Computed values

1. orthorhombic GaInS3 (Cmc2_1), S-on-In antisite defect: r²SCAN+rVV10 with HSE06 band edges trap level Et − Ev (0/-) 1.39 eV, trap depth Ec − Et (0/-) 1.39 eV
2. Mg2TiO4 (P4122), Ti on Mg's site, site 4a at 0 0.25 0: r²SCAN with HSE06 band edges trap level Et − Ev (2+/+) 3.79 eV, trap depth Ec − Et (2+/+) 1.44 eV, trap level Et − Ev (+/0) 4.26 eV, trap depth Ec − Et (+/0) 0.98 eV, trap level Et − Ev (0/-) 4.56 eV, trap depth Ec − Et (0/-) 0.68 eV
3. tetragonal ordered Mg0.25Zn0.75S (I-42m), excess electron self-trapped as a small polaron: r2SCAN (remark: no self-trapped carrier was found) trapping energy 0.00 eV
4. orthorhombic Ba2Ge4Pd5 (010) (Cmce), terminated by Pd over Ba: r2SCAN electron work function 3.1 eV
5. wurtzite GaN (P63mc), C on N's site next to F on N's site: HSE06 (remark: the host may rearrange around C_N(+3)) binding energy Eb for Fermi energy at the valence band edge (positive if bound) -0.03 eV
6. orthorhombic Ag2CdS2Se2Sn (Fmm2): r²SCAN+rVV10 nearest-neighbour bond length d(Sn–S) 2.43 Å, nearest-neighbour bond length d(Ag–S) 2.51 Å, nearest-neighbour bond length d(Sn–Se) 2.54 Å, nearest-neighbour bond length d(Cd–S) 2.56 Å
7. SrMnO3 (C2221), (001) surface, ending in half a plane of SrO over O and Mn: r²SCAN+U on-site magnetic moment μ of the outermost Mn atoms 2.32 μB
8. monoclinic LuNbO4 (P2/c), substitutional Zr on the Lu site: r²SCAN with HSE06 band edges (remark: further charges may be stable) ZPL energy for hole capture by the 0 charge state 4.07 eV, relaxation energy E_rel (hole capture, initial charge 0) 0.78 eV, average phonon energy for hole capture in charge state 0 79 meV, lower bound on the Huang–Rhys factor S for hole capture in charge state 0 9.9, classical energy barrier for hole capture by multiphonon emission at charge 0 3.45 eV, PL peak position for radiative hole capture by the 0 charge state 3.29 eV
9. hexagonal delafossite CuO2Sc (10-10), terminated by CuO2 over 2 Sc: r2SCAN displacement of surface copper atoms away from the middle of the slab -0.14 Å, displacement of surface oxygen atoms away from the middle of the slab -0.09 Å
10. B2 TeTh (111), terminated by Th over Te and, on the other side, terminated by Te over Th: r²SCAN+rVV10 γ_avg 1.27 J m-2, mean direction-averaged surface stress (tensile positive) 1.7 N/m
11. orthorhombic BiO3Y (Pnma), substitutional F on the O site, site 8d at 0.18 0.57 0.66, in the growth that favours it most: r²SCAN with HSE06 band edges defect formation energy E^f for a mid-gap Fermi level 0.63 eV
12. orthorhombic perovskite O3ScY: r²SCAN with HSE06 band edges n-type doping limit below the CBM 0.69 eV